Relaxed structures from a DFT study of these cases:
- an O vacancy with added N near the interface of monoclinic HfO2(001) on amorphous SiO2
- an O vacancy near the interface of monoclinic HfO2(001) on amorphous SiO2

They can include metastable forms and reference structures, such as a clean host or a free molecule. Learned potentials proposed many of the starting structures, and made any amorphous part.

A periodic cell (Hf50NO177Si39, charge -1), relaxed in r2SCAN:
267
Lattice="11.4649 0 0 0.1224 11.5557 0 0 0 26.6217" pbc="T T T"
O 0.533 4.085 0.046
O 10.501 1.838 0.093
O 2.879 8.643 0.086
O 7.933 8.844 0.106
O 3.452 11.321 0.074
O 1.164 6.733 0.187
O 6.15 4.167 0.287
O 2.773 2.298 0.492
O 9.649 5.302 0.526
O 0.586 9.315 0.505
O 7.45 0.256 0.604
Hf 5.673 11.411 0.698
O 5.451 7.008 0.768
Hf 3.54 6.783 0.967
Hf 9.993 9.022 0.979
Hf 0.781 2.237 1.223
Hf 7.755 4.5 1.233
Hf 9.119 0.796 1.393
Hf 4.732 3.194 1.384
Hf 0.135 5.589 1.587
Hf 2.413 10.102 1.55
O 3.61 4.893 1.736
Hf 6.823 7.99 1.684
O 1.196 0.318 1.762
O 8.319 2.701 1.784
O 5.846 9.725 1.868
O 10.635 7.361 1.992
O 5.475 1.444 2.34
O 10.133 10.696 2.383
O 0.917 3.777 2.537
O 7.753 6.17 2.452
O 3.299 8.359 2.562
O 10.818 1.752 2.733
O 8.618 8.676 2.712
O 6.299 4.022 2.812
O 1.696 6.28 2.801
O 3.867 10.975 2.76
O 3.548 2.856 3.221
O 10.339 5.124 3.228
O 8.149 0.576 3.259
O 1.253 9.741 3.263
O 5.908 7.595 3.507
Hf 0.217 0.009 3.652
Hf 7.152 2.306 3.69
Hf 2.625 4.62 3.698
Hf 9.495 6.981 3.719
Hf 4.848 9.362 3.755
Hf 3.981 1.057 4.03
Hf 1.783 7.937 4.132
Hf 8.671 10.318 4.093
Hf 10.861 3.36 4.158
Hf 6.331 5.69 4.182
O 1.938 0.793 4.397
O 6.658 10.083 4.404
O 8.861 3.045 4.502
O 4.326 5.395 4.458
O 11.243 7.549 4.555
O 5.852 1.374 5.006
O 10.562 10.562 5.033
O 1.317 3.64 5.094
O 8.238 5.928 5.097
O 3.659 8.248 5.156
O 11.153 1.479 5.332
O 4.369 10.732 5.333
O 6.612 3.799 5.388
O 2.071 6.079 5.407
O 8.976 8.398 5.355
O 3.59 2.041 5.906
O 1.368 8.973 5.91
O 8.291 11.358 5.883
O 10.506 4.386 5.959
O 5.959 6.557 6.054
Hf 1.593 1.734 6.287
Hf 10.859 8.615 6.342
Hf 6.295 10.927 6.312
Hf 8.482 4.08 6.357
Hf 3.937 6.356 6.379
Hf 9.901 0.426 6.7
Hf 5.324 2.743 6.709
Hf 3.122 9.656 6.745
Hf 0.785 5.063 6.787
Hf 7.677 7.401 6.808
O 2.115 11.439 7.027
O 8.98 2.255 7.138
O 4.358 4.523 7.13
N 6.741 9.156 7.118
O 11.33 6.85 7.23
O 10.872 10.282 7.628
O 6.214 1.049 7.66
O 1.655 3.345 7.709
O 8.592 5.634 7.799
O 3.986 7.946 7.773
O 4.703 10.555 7.943
O 0.097 1.291 7.952
O 7.007 3.624 7.994
O 2.446 5.908 8.041
O 9.384 8.179 8.046
O 8.812 0.079 8.508
O 4.277 2.427 8.539
O 1.989 9.293 8.498
O 11.165 4.701 8.627
O 6.651 7.007 8.699
Hf 7.905 1.873 8.899
Hf 5.712 8.829 8.883
Hf 1.082 11.104 8.87
Hf 3.324 4.2 8.973
Hf 10.233 6.506 9.072
Hf 4.704 0.591 9.285
Hf 9.36 9.832 9.344
Hf 0.16 2.886 9.371
Hf 7.11 5.2 9.433
Hf 2.502 7.556 9.447
O 2.696 0.254 9.67
O 7.415 9.475 9.808
O 9.637 2.432 9.877
O 5.095 4.884 9.863
O 0.532 7.099 9.922
O 11.24 10.119 10.193
O 6.594 0.835 10.255
O 2.023 3.163 10.303
O 8.967 5.375 10.425
O 4.405 7.718 10.413
O 0.454 0.983 10.548
O 7.333 3.288 10.539
O 5.15 10.238 10.511
O 2.82 5.585 10.633
O 9.691 7.899 10.747
O 4.315 1.615 11.081
O 2.1 8.859 11.097
O 8.963 10.969 11.136
O 11.257 3.863 11.269
Hf 2.312 1.2 11.526
O 6.715 6.126 11.536
Hf 9.217 3.624 11.593
Hf 4.708 5.936 11.612
Hf 7.065 10.437 11.623
Hf 0.115 8.251 11.701
Hf 6.132 2.187 11.791
Hf 10.746 11.532 11.824
Hf 3.854 9.463 11.878
Hf 1.561 4.585 12.028
Hf 8.422 7.024 12.38
O 7.572 8.768 12.446
O 3.029 11.141 12.364
O 5.011 3.841 12.494
O 1.467 6.888 12.566
O 11.011 9.837 12.712
O 9.641 1.645 12.809
O 2.536 2.884 12.849
O 7.204 0.662 12.892
O 4.002 7.745 13.029
O 0.693 0.661 13.15
O 7.609 3.069 13.053
O 9.372 4.92 13.109
O 5.457 10.487 13.097
O 10.493 7.069 13.19
O 3.298 5.408 13.267
Si 3.998 3.086 13.537
O 4.771 1.579 13.623
Si 8.248 1.7 13.648
Si 2.717 6.895 13.589
O 0.501 4.789 13.672
Si 10.604 5.58 13.946
Si 5.024 0.029 14.243
O 1.592 9.821 14.274
O 8.088 6.896 14.377
Si 0.825 11.289 14.46
O 3.875 3.516 15.05
O 2.282 7.394 15.077
O 3.924 11.013 15.096
O 10.78 11.034 15.056
O 8.197 1.671 15.276
O 6.13 0.229 15.4
Si 1.59 8.789 15.536
O 8.937 9.126 15.547
O 10.422 5.383 15.553
O 1.515 0.41 15.717
Si 8.229 7.661 15.765
O 11.501 8.638 15.944
Si 10.334 9.78 15.993
Si 6.883 1.378 16.229
Si 2.889 11.11 16.312
O 5.989 2.732 16.429
O 6.768 7.841 16.417
Si 4.597 3.58 16.475
O 2.416 9.59 16.698
O 4.779 5.157 16.771
O 9.048 6.922 16.991
Si 10.267 5.869 17.08
O 3.523 2.971 17.51
O 10.221 10.331 17.495
O 3.405 0.312 17.579
O 0.17 6.58 17.58
O 7.204 0.786 17.703
O 4.573 7.712 17.659
Si 6.086 8.318 17.78
Si 4.211 6.147 17.924
O 6.322 9.906 17.861
O 2.633 5.981 18.129
O 10.022 4.708 18.235
Si 3.075 1.692 18.37
O 1.499 1.719 18.698
Si 7.032 11.086 18.711
Si 1.22 6.377 18.78
Si 10.064 10.589 19.065
O 6.658 7.708 19.187
O 4.993 5.662 19.254
O 10.74 0.381 19.448
O 8.467 10.691 19.378
O 1.367 7.734 19.628
O 3.978 1.742 19.693
Si 10.719 4.399 19.699
O 0.667 5.196 19.738
Si 0.383 1.479 19.852
O 10.762 9.386 19.906
O 5.942 11.385 19.867
O 11.017 2.847 19.994
Si 6.151 6.443 20.057
O 7.398 5.47 20.326
O 1.825 10.153 20.448
Si 0.745 8.933 20.488
Si 4.825 0.799 20.684
O 9.808 4.881 20.95
O 1.184 1.022 21.208
O 5.853 1.728 21.501
O 5.471 6.834 21.486
O 3.684 0.01 21.562
Si 8.336 5.031 21.568
Si 2.2 11.258 21.591
O 5.223 4.205 21.973
O 0.568 8.489 22.04
O 7.753 3.608 22.152
Si 6.25 3.015 22.372
Si 5.032 5.707 22.566
O 8.296 6.206 22.706
O 1.718 10.62 23.022
O 3.54 5.844 23.102
Si 0.749 9.339 23.407
O 6.058 2.485 23.897
O 6.002 5.822 23.856
O 10.771 9.814 23.93
Si 7.386 6.609 24.008
O 10.123 0.7 24.318
O 7.095 8.17 24.261
O 11.249 2.979 24.406
O 1.698 4.7 24.35
O 8.275 10.406 24.485
O 3.53 1.433 24.573
Si 3.21 5.188 24.562
O 1.338 8.41 24.588
O 10.693 5.491 24.748
Si 9.803 10.763 24.794
Si 4.802 2.436 24.897
O 4.13 3.895 24.91
Si 0.327 4.359 25.062
Si 11.097 1.604 25.196
O 8.136 6.025 25.325
Si 7.263 9.422 25.3
O 1.128 1.043 25.639
O 3.451 6.23 25.711
O 5.933 10.213 25.708
Si 9.685 6.218 25.78
Si 2.757 1.088 25.964
O 10.134 7.731 25.988
Si 1.379 8.22 26.191
O 5.213 1.837 26.361
O 9.975 10.763 26.407

A periodic cell (Hf50NO177Si39, net moment 1 μB), relaxed in r2SCAN:
267
Lattice="11.4649 0 0 0.1224 11.5557 0 0 0 26.6217" pbc="T T T"
O 0.532 4.089 0.047
O 10.489 1.845 0.099
O 2.879 8.652 0.082
O 7.937 8.85 0.11
O 3.445 11.329 0.079
O 1.171 6.74 0.198
O 6.151 4.172 0.296
O 2.777 2.305 0.505
O 9.647 5.306 0.53
O 0.587 9.319 0.506
O 7.448 0.264 0.614
O 5.463 7.022 0.744
Hf 5.674 11.415 0.683
Hf 3.553 6.792 0.944
Hf 9.994 9.027 0.974
Hf 0.778 2.242 1.218
Hf 7.758 4.504 1.236
Hf 9.12 0.795 1.396
Hf 4.724 3.203 1.378
Hf 2.405 10.108 1.542
Hf 0.137 5.591 1.58
O 3.615 4.913 1.748
Hf 6.824 7.999 1.676
O 1.187 0.322 1.768
O 8.309 2.699 1.801
O 5.854 9.737 1.882
O 10.635 7.365 1.999
O 5.472 1.46 2.352
O 10.13 10.699 2.396
O 0.918 3.781 2.539
O 7.751 6.176 2.462
O 3.292 8.365 2.559
O 10.813 1.757 2.736
O 8.615 8.679 2.719
O 6.299 4.036 2.82
O 1.682 6.282 2.817
O 3.86 10.981 2.763
O 3.545 2.868 3.223
O 10.332 5.121 3.23
O 8.137 0.565 3.276
O 1.25 9.746 3.268
O 5.887 7.591 3.491
Hf 0.211 0.011 3.651
Hf 7.148 2.309 3.678
Hf 2.624 4.632 3.697
Hf 9.502 6.979 3.707
Hf 4.836 9.365 3.741
Hf 3.97 1.069 4.018
Hf 1.78 7.943 4.125
Hf 8.664 10.31 4.098
Hf 10.865 3.361 4.153
Hf 6.326 5.701 4.172
O 1.936 0.802 4.398
O 6.647 10.055 4.445
O 8.859 3.038 4.505
O 4.331 5.397 4.481
O 11.244 7.551 4.558
O 5.86 1.348 5.019
O 10.547 10.557 5.044
O 1.315 3.646 5.097
O 8.233 5.916 5.113
O 3.655 8.26 5.157
O 11.152 1.474 5.336
O 4.365 10.743 5.336
O 6.605 3.799 5.391
O 2.072 6.085 5.418
O 8.973 8.371 5.359
O 3.596 2.054 5.903
O 1.366 8.978 5.916
O 8.277 11.329 5.916
O 10.505 4.38 5.965
O 5.966 6.628 6.055
Hf 1.593 1.742 6.284
Hf 10.86 8.615 6.335
Hf 6.265 11.017 6.282
Hf 8.487 4.044 6.353
Hf 3.931 6.365 6.38
Hf 9.909 0.417 6.708
Hf 5.317 2.767 6.718
Hf 3.112 9.663 6.744
Hf 0.78 5.066 6.789
Hf 7.742 7.298 6.794
O 2.128 11.448 7.033
O 8.976 2.235 7.136
O 4.375 4.547 7.147
N 6.763 9.132 7.1
O 11.318 6.855 7.238
O 10.879 10.27 7.643
O 6.213 1.065 7.657
O 1.657 3.354 7.709
O 8.605 5.617 7.797
O 4.016 7.962 7.765
O 4.751 10.537 7.928
O 0.101 1.291 7.951
O 7.015 3.621 8.002
O 2.451 5.923 8.045
O 9.352 8.184 8.03
O 8.834 0.082 8.519
O 4.272 2.43 8.54
O 2.007 9.295 8.506
O 11.171 4.709 8.636
O 6.67 7 8.711
Hf 7.914 1.869 8.909
Hf 5.663 8.788 8.949
Hf 1.089 11.111 8.876
Hf 3.319 4.207 8.984
Hf 10.234 6.506 9.081
Hf 4.699 0.595 9.283
Hf 9.393 9.827 9.347
Hf 0.163 2.888 9.377
Hf 7.1 5.189 9.458
Hf 2.491 7.554 9.462
O 2.704 0.246 9.67
O 7.396 9.543 9.68
O 9.639 2.439 9.872
O 5.091 4.868 9.878
O 0.532 7.098 9.928
O 11.266 10.121 10.205
O 6.59 0.828 10.25
O 2.025 3.162 10.306
O 8.968 5.385 10.437
O 4.415 7.707 10.409
O 0.457 0.984 10.545
O 7.339 3.276 10.549
O 5.137 10.218 10.513
O 2.821 5.586 10.644
O 9.692 7.919 10.723
O 4.317 1.607 11.077
O 2.11 8.843 11.114
O 8.967 10.944 11.128
O 11.255 3.855 11.273
Hf 2.311 1.196 11.533
O 6.708 6.088 11.539
Hf 9.219 3.614 11.608
Hf 4.702 5.906 11.643
Hf 7.056 10.455 11.588
Hf 0.117 8.247 11.715
Hf 6.13 2.182 11.801
Hf 10.749 11.526 11.831
Hf 3.858 9.454 11.909
Hf 1.556 4.577 12.043
O 7.511 8.735 12.322
Hf 8.415 7.011 12.363
O 3.037 11.136 12.363
O 5.003 3.832 12.505
O 1.465 6.877 12.578
O 10.994 9.828 12.715
O 9.638 1.643 12.801
O 7.212 0.651 12.878
O 2.535 2.872 12.852
O 4.006 7.711 13.025
O 0.701 0.652 13.137
O 7.604 3.057 13.062
O 9.355 4.916 13.116
O 5.471 10.485 13.088
O 10.485 7.056 13.161
O 3.285 5.387 13.285
O 4.771 1.565 13.619
Si 3.992 3.07 13.553
Si 2.712 6.88 13.604
Si 8.248 1.688 13.654
O 0.484 4.776 13.671
Si 10.593 5.578 13.947
Si 5.034 0.016 14.248
O 8.083 6.942 14.347
O 1.596 9.817 14.265
Si 0.842 11.291 14.46
O 3.865 3.49 15.064
O 2.283 7.396 15.082
O 3.94 10.976 15.092
O 10.796 11.048 15.052
O 8.204 1.657 15.278
O 6.14 0.227 15.396
Si 1.585 8.792 15.538
O 8.935 9.154 15.524
O 10.416 5.403 15.55
O 1.548 0.419 15.697
Si 8.226 7.691 15.75
O 11.492 8.643 15.926
Si 10.334 9.795 15.987
Si 6.887 1.374 16.238
Si 2.905 11.107 16.31
O 5.994 2.73 16.421
O 6.763 7.86 16.396
Si 4.601 3.576 16.485
O 2.405 9.597 16.698
O 4.777 5.157 16.757
O 9.048 6.949 16.97
Si 10.263 5.892 17.081
O 3.536 2.973 17.529
O 10.222 10.34 17.489
O 3.43 0.317 17.565
O 0.167 6.601 17.578
O 4.573 7.71 17.646
O 7.201 0.783 17.709
Si 6.084 8.318 17.771
Si 4.209 6.146 17.915
O 6.317 9.906 17.861
O 2.631 5.985 18.114
O 10.013 4.73 18.229
Si 3.083 1.685 18.374
O 1.506 1.693 18.689
Si 7.03 11.079 18.718
Si 1.222 6.384 18.775
Si 10.065 10.587 19.063
O 4.993 5.657 19.242
O 6.663 7.696 19.169
O 8.468 10.682 19.374
O 10.738 0.378 19.452
O 1.378 7.733 19.633
O 3.979 1.728 19.701
Si 10.718 4.403 19.687
O 0.665 5.2 19.725
Si 0.384 1.477 19.844
O 10.765 9.378 19.892
O 5.944 11.374 19.878
O 11.022 2.849 19.964
Si 6.154 6.436 20.044
O 7.398 5.462 20.322
Si 0.746 8.933 20.485
O 1.823 10.156 20.452
Si 4.826 0.787 20.695
O 9.811 4.873 20.946
O 1.183 1.028 21.205
O 5.853 1.718 21.511
O 5.472 6.829 21.473
O 3.681 0.007 21.575
Si 8.338 5.024 21.562
Si 2.196 11.262 21.593
O 5.226 4.2 21.974
O 0.558 8.495 22.039
O 7.757 3.603 22.152
Si 6.254 3.009 22.37
Si 5.035 5.705 22.555
O 8.299 6.199 22.703
O 1.706 10.628 23.026
O 3.542 5.835 23.095
Si 0.744 9.342 23.404
O 6.062 2.488 23.901
O 5.998 5.83 23.852
O 10.768 9.811 23.947
Si 7.388 6.607 24
O 10.123 0.703 24.323
O 7.105 8.169 24.261
O 11.232 2.99 24.409
O 1.704 4.687 24.353
O 8.272 10.416 24.495
O 3.528 1.44 24.578
Si 3.215 5.184 24.552
O 1.335 8.41 24.586
O 10.703 5.506 24.753
Si 9.801 10.768 24.798
Si 4.806 2.44 24.895
O 4.137 3.899 24.93
Si 0.328 4.364 25.059
Si 11.087 1.615 25.199
O 8.136 6.026 25.323
Si 7.266 9.42 25.296
O 1.122 1.072 25.66
O 3.447 6.234 25.7
O 5.933 10.206 25.716
Si 9.683 6.22 25.779
Si 2.756 1.1 25.968
O 10.135 7.732 26
Si 1.379 8.223 26.186
O 5.213 1.838 26.365
O 9.971 10.772 26.417

A periodic cell (Hf50NO177Si39, charge +1), relaxed in r2SCAN:
267
Lattice="11.4649 0 0 0.1224 11.5557 0 0 0 26.6217" pbc="T T T"
O 0.528 4.092 0.038
O 10.48 1.855 0.084
O 2.886 8.656 0.076
O 7.942 8.864 0.117
O 3.433 11.33 0.065
O 1.185 6.741 0.206
O 6.116 4.177 0.282
O 2.766 2.307 0.491
O 9.647 5.305 0.545
O 0.588 9.316 0.493
O 7.437 0.279 0.603
O 5.5 7.02 0.725
Hf 5.661 11.422 0.663
Hf 3.587 6.805 0.909
Hf 10 9.024 0.953
Hf 0.768 2.249 1.201
Hf 7.729 4.531 1.206
Hf 4.689 3.211 1.349
Hf 9.113 0.803 1.37
Hf 2.401 10.111 1.528
Hf 0.139 5.594 1.572
O 3.6 4.943 1.747
Hf 6.83 8.017 1.678
O 1.181 0.325 1.762
O 8.291 2.722 1.777
O 5.847 9.745 1.881
O 10.635 7.366 2
O 5.457 1.483 2.331
O 10.127 10.709 2.388
O 0.91 3.785 2.534
O 7.753 6.184 2.471
O 3.291 8.37 2.562
O 10.806 1.763 2.729
O 8.628 8.679 2.72
O 3.858 10.992 2.734
O 6.287 4.066 2.807
O 1.646 6.286 2.853
O 3.515 2.884 3.195
O 10.334 5.131 3.243
O 8.127 0.576 3.257
O 1.251 9.752 3.267
O 5.875 7.596 3.487
Hf 0.213 0.018 3.635
Hf 7.153 2.342 3.622
Hf 2.616 4.645 3.696
Hf 9.502 6.974 3.695
Hf 4.827 9.376 3.734
Hf 3.943 1.086 3.979
Hf 10.876 3.362 4.144
Hf 1.772 7.95 4.123
Hf 8.703 10.318 4.053
Hf 6.312 5.714 4.171
O 1.928 0.815 4.39
O 6.681 10.041 4.413
O 8.858 3.038 4.49
O 4.329 5.391 4.5
O 11.215 7.592 4.564
O 5.842 1.408 4.971
O 10.562 10.542 5.038
O 1.315 3.649 5.101
O 8.232 5.925 5.134
O 3.659 8.25 5.157
O 11.157 1.466 5.338
O 4.337 10.802 5.29
O 6.607 3.816 5.394
O 2.066 6.094 5.441
O 8.908 8.396 5.41
O 3.598 2.083 5.887
O 1.384 8.969 5.935
O 8.308 11.324 5.883
O 10.499 4.367 5.963
O 5.969 6.67 6.06
Hf 6.312 11.166 6.096
Hf 1.611 1.722 6.286
Hf 8.496 4.003 6.334
Hf 10.86 8.617 6.346
Hf 3.92 6.363 6.399
Hf 9.941 0.401 6.71
Hf 5.303 2.796 6.718
Hf 3.158 9.607 6.732
Hf 0.776 5.051 6.796
Hf 7.769 7.225 6.785
O 8.978 2.205 7.134
O 2.218 11.437 7.054
O 4.392 4.564 7.182
O 11.293 6.851 7.243
N 5.956 9.466 7.18
O 6.177 1.066 7.643
O 10.896 10.258 7.644
O 1.649 3.33 7.714
O 8.595 5.622 7.739
O 3.935 7.876 7.848
O 0.118 1.256 7.943
O 7.034 3.609 8.01
O 9.298 8.188 8.031
O 4.893 10.364 7.953
O 2.403 5.871 8.072
O 8.811 0.047 8.501
O 4.267 2.425 8.545
O 2.021 9.282 8.507
O 11.149 4.689 8.634
O 6.715 7.013 8.657
Hf 7.923 1.845 8.91
Hf 1.115 11.08 8.876
Hf 3.306 4.201 9.007
Hf 10.234 6.498 9.089
Hf 5.66 8.678 9.117
Hf 4.721 0.623 9.318
Hf 0.166 2.87 9.373
Hf 9.375 9.818 9.374
Hf 7.093 5.162 9.466
Hf 2.478 7.531 9.477
O 2.754 0.192 9.677
O 7.392 9.477 9.759
O 9.643 2.398 9.874
O 5.097 4.865 9.892
O 0.52 7.081 9.936
O 11.259 10.111 10.198
O 6.597 0.817 10.26
O 2.025 3.139 10.309
O 8.966 5.341 10.385
O 0.486 0.958 10.534
O 4.402 7.663 10.463
O 7.34 3.267 10.552
O 5.129 10.194 10.575
O 2.829 5.559 10.669
O 9.691 7.89 10.74
O 4.333 1.616 11.064
O 2.109 8.836 11.127
O 8.965 10.944 11.134
O 11.259 3.833 11.267
Hf 2.315 1.188 11.539
O 6.715 6.098 11.529
Hf 9.228 3.596 11.608
Hf 7.061 10.436 11.641
Hf 4.702 5.872 11.686
Hf 0.113 8.227 11.735
Hf 6.149 2.174 11.828
Hf 10.757 11.517 11.827
Hf 3.839 9.452 11.969
Hf 1.551 4.559 12.065
Hf 8.416 7.007 12.411
O 7.535 8.739 12.4
O 3.055 11.151 12.394
O 5.013 3.822 12.525
O 1.468 6.85 12.584
O 10.992 9.819 12.708
O 9.65 1.642 12.801
O 7.228 0.649 12.894
O 2.546 2.855 12.855
O 0.708 0.636 13.128
O 7.621 3.052 13.068
O 9.358 4.926 13.091
O 4.003 7.685 13.053
O 5.479 10.476 13.127
O 10.49 7.056 13.193
O 3.278 5.361 13.311
O 4.784 1.556 13.613
Si 3.997 3.057 13.574
Si 2.705 6.857 13.629
Si 8.268 1.685 13.671
O 0.468 4.756 13.678
Si 10.584 5.567 13.966
Si 5.042 0.016 14.279
O 1.6 9.802 14.264
O 8.089 6.912 14.379
Si 0.846 11.281 14.461
O 10.795 11.04 15.037
O 3.866 3.462 15.084
O 2.267 7.383 15.097
O 3.941 10.983 15.112
O 8.22 1.661 15.291
O 6.15 0.244 15.414
O 8.94 9.143 15.52
O 10.395 5.376 15.561
Si 1.583 8.788 15.552
O 1.544 0.411 15.697
Si 8.236 7.683 15.776
O 11.492 8.649 15.941
Si 10.331 9.798 15.991
Si 6.902 1.388 16.258
Si 2.902 11.11 16.329
O 6.014 2.748 16.426
O 6.773 7.854 16.412
Si 4.612 3.58 16.503
O 4.777 5.166 16.747
O 2.407 9.595 16.704
O 9.07 6.951 16.988
Si 10.272 5.877 17.097
O 10.21 10.36 17.482
O 3.421 0.324 17.579
O 3.558 2.979 17.554
O 0.195 6.57 17.562
O 7.208 0.795 17.727
O 4.582 7.717 17.656
Si 6.093 8.328 17.784
Si 4.227 6.15 17.921
O 6.33 9.915 17.856
O 2.652 5.98 18.135
O 10.015 4.728 18.252
Si 3.087 1.694 18.395
O 1.508 1.712 18.701
Si 7.036 11.083 18.729
Si 1.235 6.373 18.779
Si 10.068 10.595 19.063
O 5.034 5.654 19.232
O 6.676 7.714 19.182
O 8.473 10.687 19.384
O 10.748 0.38 19.452
O 1.374 7.731 19.625
O 3.98 1.724 19.721
Si 10.727 4.402 19.709
O 0.676 5.195 19.734
Si 0.389 1.48 19.855
O 10.77 9.379 19.878
O 5.944 11.366 19.883
O 11.023 2.848 19.989
Si 6.176 6.444 20.049
O 7.426 5.482 20.34
Si 0.746 8.931 20.479
O 1.828 10.149 20.455
Si 4.83 0.778 20.707
O 9.829 4.879 20.973
O 1.19 1.021 21.213
O 5.862 1.706 21.521
O 5.48 6.831 21.473
Si 8.354 5.024 21.581
Si 2.201 11.255 21.596
O 3.81 11.551 21.587
O 5.235 4.197 21.96
O 0.547 8.494 22.034
O 7.765 3.6 22.154
Si 6.261 3.007 22.364
Si 5.038 5.7 22.543
O 8.307 6.182 22.742
O 1.708 10.62 23.031
O 3.54 5.825 23.074
Si 0.744 9.335 23.399
O 6.056 2.502 23.901
O 5.985 5.82 23.855
Si 7.376 6.588 24.02
O 10.774 9.806 23.961
O 10.114 0.704 24.314
O 1.686 4.729 24.348
O 7.104 8.153 24.281
O 11.244 2.989 24.393
Si 3.208 5.191 24.533
O 8.27 10.41 24.493
O 3.515 1.438 24.561
O 1.335 8.395 24.579
O 10.673 5.492 24.753
Si 9.799 10.769 24.79
Si 4.791 2.442 24.878
O 4.105 3.894 24.931
Si 0.319 4.368 25.047
Si 11.081 1.618 25.183
Si 7.265 9.416 25.295
O 8.108 6.01 25.364
O 1.111 1.07 25.659
O 3.462 6.245 25.678
O 5.931 10.2 25.717
Si 9.667 6.208 25.785
Si 2.746 1.1 25.949
O 10.125 7.719 26.002
Si 1.387 8.219 26.176
O 5.194 1.836 26.35
O 9.966 10.781 26.415
